First-principles data

We ran TASK on orthorhombic KTaS3 (Cmc2_1) and found that its calculated excess of the least direct gap over the band gap in TASK is 0.00 eV. We ran TASK on triclinic MnAs2O5 (P1) and found that its calculated excess of the least direct gap over the band gap in TASK is 0.03 eV. When half-Heusler ScAuSn (F-43m) is calculated with TASK, the calculated excess of the least direct gap over the band gap in TASK is 1.19 eV. When trigonal RaBa3Nb2O9 (P321) is calculated with TASK, the calculated excess of the least direct gap over the band gap in TASK is 0.02 eV. When Li4GeS4 (P42/nmc) is calculated with TASK, the calculated excess of the least direct gap over the band gap in TASK is 0.00 eV. When trigonal SrAs2O6 (P-31m) is calculated with TASK, the calculated excess of the least direct gap over the band gap in TASK is 0.28 eV. When rhombohedral ordered Sc0.5Al0.5N (R-3m) is calculated with TASK, the calculated excess of the least direct gap over the band gap in TASK is 1.90 eV. We ran TASK on tetragonal Ag2ReO4 (I-42m) and found that its calculated excess of the least direct gap over the band gap in TASK is 0.00 eV. We ran TASK on orthorhombic LiIrSiO4 (Imma) and found that its calculated excess of the least direct gap over the band gap in TASK is 0.02 eV. When tetragonal lithium orthothiostannate (Li4SnS4) (I-4) is calculated with TASK, the calculated excess of the least direct gap over the band gap in TASK is 0.09 eV. When monoclinic SrLaScO4 (C2/m) is calculated with TASK, the calculated excess of the least direct gap over the band gap in TASK is 0.00 eV. We ran TASK on Heusler Ru2TiSn (Fm-3m) and found that its calculated excess of the least direct gap over the band gap in TASK is 0.09 eV. We ran TASK on triclinic magnesium pyroborate (Mg2B2O5) (P-1) and found that its calculated excess of the least direct gap over the band gap in TASK is 0.12 eV. When Li3VS4 (I-42m) is calculated with TASK, the calculated excess of the least direct gap over the band gap in TASK is 0.17 eV. We ran TASK on monoclinic ordered Cs1.5Li0.5CdSn (C2/m) and found that its calculated excess of the least direct gap over the band gap in TASK is 0.00 eV. When orthorhombic LiZnSbO4 (Imma) is calculated with TASK, the calculated excess of the least direct gap over the band gap in TASK is 0.06 eV. We ran TASK on B-type promethium(III) oxide (remark: 4f levels left out) and found that its calculated excess of the least direct gap over the band gap in TASK is 0.12 eV. We ran TASK on orthorhombic LiAgB2S4 (F222) and found that its calculated excess of the least direct gap over the band gap in TASK is 0.00 eV.